Calculated properties

H-passivated Si0.75Ge0.25(001)-2×1, except at the reaction site, pseudomorphic to Si with −1.0% in-plane strain, reaction Ge2H6(g) → GeH3* + GeH3* (dissociative adsorption; GeH3 goes to the Ge atom and GeH3 to the Si atom) at the two atoms of one dimer (bare Si and bare Ge), 2.36 nm² slab cell | ωB97M-V//r2SCAN+rVV10 (remark: not checked against measurements; one random arrangement of the alloy) | E_ads of the unreacted molecule (negative = bound): -0.69 eV | product energy referenced to the separated reactants, at the energetically preferred site found: -2.53 eV
Σ5 (430)/(100)[001] asymmetric tilt grain boundary in rock-salt MgO | r²SCAN (remark: not checked against measurements) | work of separation W_sep to relaxed, clean crystal surfaces: 1.48 J m⁻² | bulk cleavage energy on the grain boundary planes: 3.29 J m⁻²
Sigma-3 (111)[1-10] symmetric tilt grain boundary in face-centred cubic Ag | RPBE (remark: the same calculation in r2SCAN missed its lab check; sensitive to the k-points) | grain boundary energy: 0.005 J m⁻²
amorphous Al2O3 with 7.2 OH/nm², reaction [C6H4N3]* + MoCl5 → Cl* + [C6H4N3]MoCl4 at a full inhibitor layer of benzotriazole (bound by benzotriazole + OH* → C6H4N3* + H2O; 3.6 per nm²), 1.11 nm² supercell, gas pressure 10 Pa | transition-state theory on HSE06-D3(BJ)//r2SCAN+rVV10 (remark: not checked against measurements; from a constrained structure, not a true saddle; one patch of a glass that a learned potential made; the slab has a lower form; with estimated vibrations) | Arrhenius activation energy for reaction from the adsorbed state (400 °C): 2.56 eV | log10 of the rate constant from the adsorbed state in s⁻¹ at 400 °C: -8.8 | log10 of the reactive sticking coefficient at 400 °C: -20.3
reaction Ru(C2H5)Cp(CO)* → Ru(C2H5)(Cp)* + CO* on Ru(10-11) | r2SCAN+rVV10//rev-vdW-DF2 (remark: the same calculation in rev-vdW-DF2 missed its lab check; a bond is so stretched that an adsorbate may be little more than its pieces; the barrier may be far too high, as the path may not begin at the reactant's lowest pose; the path may not begin at the reactant's pose) | forward activation barrier from the adsorbed reactant: 0.93 eV
gas-phase dissociative ionization e⁻ + SnMe3(tBu) → SnMe2(tBu) + CH3⁺ + 2 e⁻ | B2GP-PLYP-D3(BJ)//ωB97X-D3(BJ) (remark: not checked against measurements) | Eth (thermochemical, 0 K): 12.68 eV
regular Al-O bond near the interface of Al2O3 on Al0.25Ga0.75N(0001), 1.6 Å into the amorphous Al2O3 from interface 1, the Ga face, (0001), of Al0.25Ga0.75N against Al2O3, total charge 0, reaction: among the atoms of Al-O + H2O, a step that breaks Ga-O, O-Al, O-Al, Al-O and O-H and forms Ga-O, Al-O, O-H, O-Al, Al-O, Al-O and Al-O | RPBE (remark: one path at one site in one model; not checked against measurements) | reaction energy: -0.68 eV
wurtzite GaN [P63mc], Ru on Ga's site, charge +1, atom: Ga with 4 N at 1.93 to 1.98 Å, 3.2 Å from the defect | PBEsol ΔSCF on r2SCAN geometries (remark: such values missed their lab check, which had only other elements) | Ga 2p core-electron binding energy shift (ΔCEBE) relative to the pristine lattice: 0.38 eV
amorphous In-Ga-Zn oxide (In:Ga:Zn = 5:1:3), O atom (bonded to 3 In and 1 Ga at 1.86 to 2.46 Å), defect-free, quenched sample 4 | LAK on r2SCAN geometries (remark: such values missed their lab check; a learned potential made the glass) | oxygen-17 quadrupolar coupling C_Q: 2.96 MHz
gas-phase dissociation InMePh → InMe + Ph | CCSD(T)//ωB97X-D3(BJ) (remark: not checked against measurements) | bond dissociation energy at 0 K: 1.54 eV
Re [P63/mmc], dissolved W | RPBE on r2SCAN geometries (remark: the same calculation in r2SCAN missed its lab check on differences between solutes) | Q_vac (equilibrium, from the most stable site): 4.65 eV
carbon interstitial at the coincident-site interface joining RuAl(110) to the Ti-terminated TiN(111) face, 1.64 nm² of interface per solute atom, surface cell ratio 13:21, relative rotation 11.3°, residual TiN strain 1.7% / -1.2% | RPBE (remark: the same calculation in r2SCAN missed its lab check; an idealized interface, with no sites tried inside the TiN; the conductor would break within itself first) | solute-induced change in the work of separation per solute atom in the Rice-Wang model, solute on the RuAl side after fracture (negative = embrittling): 0.57 eV
wurtzite AlN doped with 33.3% Sc on the cation sites, (0001) film, equibiaxial strain +2%, one SQS realization, cell contents Al32Sc16N48 | r²SCAN (remark: the same calculation in HSE06 missed its lab check) | computed E_gap (counting any defect levels): 3.24 eV
gas-phase ion-pair formation e⁻ + Ir(PMe3) → Ir⁻ + PMe3⁺ + e⁻ | PBE0-D3(BJ)//ωB97X-D3(BJ) (remark: not checked against measurements) | Eth (thermochemical, 0 K): 8.89 eV
β-phase Si3N4 (0001) surface with areal densities of 6.0 NH2/nm² and 6.0 NH/nm², gain peak (mostly the antisymmetric N-H stretch of weakly hydrogen-bonded NH2 bonded to Si) in the infrared difference spectrum (after less before, reacting groups only, field normal to the surface, 20 cm-1 line width) of the step N-H* + SiMe3Cl → N-SiMe2Cl* + CH4, lateral cell size 1.5 nm² | r2SCAN+rVV10 (remark: not checked against measurements; the product may have lower forms) | IR intensity gained per cell (single-line equivalent at equal height): 14 km/mol
non-crystalline InGaZnO4 formed by cooling at 3 kelvin per picosecond, In atom (bonded to 6 O; 3.88 Å from the defect) at interstitial H (charge -1; as a hydroxyl; nearest metals Ga at 2.4 Å, Zn at 2.6 Å, Ga at 2.6 Å, In at 2.7 Å and In at 2.9 Å) | HSE06 on r2SCAN geometries (remark: such values missed their lab check, which had only other elements; a learned potential made the glass; metals trap two of the electrons, and in HSE06 such forms are almost never as stable as charge +1; includes a lasting rearrangement of the glass) | ¹¹⁵In C_Q: 218 MHz
gaseous MoCp2(OH)2, name: bis(cyclopentadienyl)dihydroxomolybdenum | ωB97M-V without VV10//ωB97X-D3(BJ) | μ: 3.97 D
dissociative electron attachment to gas-phase GeOBr2 yielding GeBr2⁻ + O | ωB97M-V//ωB97X-D3(BJ) (remark: not checked against measurements) | Eth (thermochemical, 0 K): 1.62 eV
lone H ad-atom on Al(111) | r2SCAN+rVV10 (remark: this method missed its lab check on barriers) | adatom migration barrier for hopping in the most favorable direction: 0.147 eV
the reaction PO* → O* + P* on Al-terminated θ-CuAl2(001) | harmonic transition-state theory on rev-vdW-DF2 (remark: this method missed its lab check on barriers; the surface itself rearranges) | log10 of the forward rate constant in s⁻¹ at 200 °C: 8.4 | log10 of the forward rate constant in s⁻¹ at 300 °C: 9.2 | log10 of the forward rate constant in s⁻¹ at 400 °C: 9.8 | log10 of the site-normalized backward rate constant in s⁻¹ at unit coverages, 300 °C: -5.8
amorphous In-Ga-Zn-O (In:Ga:Zn = 1:3:6), O atom (neighbours Ga at 1.85 Å (which has 4 O), Ga at 1.86 Å (3 O), Zn at 1.89 Å (4 O); 3.05 Å from the defect) at an O vacancy holding one H (charge 0; as H on metal; the missing O was bonded to 2 Ga and 2 Zn; nearest metals Zn at 1.8 Å, Zn at 2.2 Å, Ga at 2.7 Å, Ga at 3.1 Å and Ga at 3.4 Å) | LAK on r2SCAN geometries (remark: not checked against measurements; a learned potential made the glass; this form is never the stable one in HSE06) | oxygen-17 isotropic hyperfine coupling (HFC): -86.0 MHz | principal value of A(¹⁷O) with the smallest magnitude: -74.0 MHz | ¹⁷O hyperfine coupling Ayy (intermediate-magnitude principal value): -74.0 MHz | ¹⁷O hyperfine principal value (largest in magnitude): -109 MHz
single gas-phase pair of neutral Br and Tl atoms, head-on approach along the lowest potential curve found, at the stated c.m. energy | scalar-relativistic LDA (remark: not checked against measurements) | closest-approach distance at 300 eV: 0.954 angstrom | closest-approach distance at 1000 eV: 0.709 angstrom | closest-approach distance at 3000 eV: 0.517 angstrom
the reaction CH3CH* + O* → CH3C* + OH* on Mo(321) | r2SCAN+rVV10//rev-vdW-DF2 (remark: the same calculation in rev-vdW-DF2 missed its lab check) | activation energy relative to the separately adsorbed reactants: 1.10 eV
gas-phase reaction CoCp(CO) + SiF(OH)(OSiH3)2 → CoH(OSiF(OSiH3)2)Cp(CO), second reactant: a molecular model of a silanol beside a fluoride; surface modeled: silica | r2SCAN-D4//ωB97X-D3(BJ) (remark: not checked against measurements; a species has a lower, rearranged form) | enthalpy of reaction at 298 K: -36.0 kJ mol⁻¹
the reaction IrF6* + AlH2* → IrF5* + AlH2F* on Ir(111) | harmonic transition-state theory on optB88-vdW//rev-vdW-DF2 (remark: the same calculation in rev-vdW-DF2 missed its lab check on barriers; a bond is so stretched that an adsorbate may be little more than its pieces; a lower path, on which other bonds change too, may exist) | 200 °C forward rate constant per site at unit coverages, log10(k/s⁻¹): 10.0 | 300 °C forward rate constant per site at unit coverages, log10(k/s⁻¹): 10.4 | 400 °C forward rate constant per site at unit coverages, log10(k/s⁻¹): 10.7 | log10 of the site-normalized backward rate constant in s⁻¹ at unit coverages, 300 °C: -16.3
transition state of the gas-phase reaction HfCpCl3 + Si(OH)(OSiH3)3 → Hf(OSi(OSiH3)3)CpCl2 + HCl, singlet path; second reactant: a molecular model of a lone silanol; surface modeled: silica | ωB97X-D3(BJ) | breaking hafnium–chlorine bond distance: 2.84 angstrom | Hf–Cl Mayer BO (bond being broken): 0.43 | breaking hydrogen–oxygen bond distance: 1.43 angstrom | H–O Mayer BO (bond being broken): 0.17 | bond-forming Hf···O distance: 2.05 angstrom | MBO(Hf···O) for the bond being formed: 0.72
Lu5Ir3 [#193], r2SCAN-optimized geometry | LAK + Boltzmann transport with a constant relaxation time (remark: the same calculation in r2SCAN missed its lab check on Hall coefficients for a constant mean free path; the mean Hall coefficient's sign depends on the scattering that is assumed; may not be converged) | ordinary low-field Hall coefficient RH for B ∥ a at 295 K (negative for electrons): 1.19 ×10⁻¹⁰ m³/C | weak-field ordinary Hall constant at 295 K for a c-axis field (positive if hole-like): 1.71 ×10⁻¹⁰ m³/C | orientationally averaged weak-field ordinary Hall coefficient at 295 K: 1.36 ×10⁻¹⁰ m³/C
bare Au(111) surface, ordered monolayer of the thiol C12H10S (R-SH → RS* + ½ H2, R = biphenyl-4-yl), 3.43 molecules/nm², 1 per cell | BEEF-vdW on rev-vdW-DF2 geometries (remark: not checked against measurements; without the herringbone reconstruction) | substrate work function before coating: 5.37 eV
gaseous SeOCl, name: chlorooxoselenium | ωB97M-V//ωB97X-D3(BJ) (remark: not checked against measurements; a ground state's spin is unsure; spin-contaminated) | anion vertical detachment energy: 4.32 eV
L11 PtCu, r2SCAN-optimized geometry | r²SCAN | average Fermi velocity: 8.67 ×10⁵ m/s
hydroxylated m-HfO2(-111) with terminal and bridging OH coverages of 2.3 and 2.3 nm⁻², Hf atom (bonded to 4 N and C, and to 2 O of the surface) of intact adsorbed Hf(NEtMe)4, areal coverage of 0.76 per square nanometer | r2SCAN ΔSCF on r2SCAN+rVV10 geometries (remark: not checked against measurements; less sure for a transition metal in a compound) | ΔEB(Hf 4f7/2) relative to Hf with 4 N nearest neighbors in gas-phase Hf(NEtMe)4: 0.78 eV | initial-state part of the Hf 4f7/2 shift (relative to Hf bonded to 4 N in gaseous Hf(NEtMe)4): 1.81 eV | final-state (screening) part of the Hf 4f7/2 shift (relative to Hf bonded to 4 N in gaseous Hf(NEtMe)4): -1.03 eV
the gas-phase dissociative ionization e⁻ + GeH3Me → GeH3 + CH3⁺ + 2 e⁻ | r2SCAN-D4//ωB97X-D3(BJ) (remark: not checked against measurements) | Eth (thermochemical, 0 K): 13.21 eV